Calculated properties

PBEsol+D3(BJ) predicts that La4B2O3N2 [No. 8] (remark: doubtful: it includes the strain energy of another functional's geometry) has a La4B2N5–La4B2O5 mixing energy (C2/m endmembers as reference) of -81.45 meV/atom.